| Compound | System | Functional | Remark | Shift of the electron barrier (positive if the effective work function rises) [eV] |
|---|---|---|---|---|
| Ti vacancy in a stack of monoclinic HfO2(001) between TiN(111) electrodes | 6.3×10¹³ cm⁻² in the electrode's outermost atomic plane at interface 1, on a site with bonds to 1 Hf, 3 N and 1 O | GGA-PBEsol | one site in one model; the defect moves or rebonds away from this site; the oxide holds a little charge at the Fermi level; only its sign was checked against measurements | 0.23 |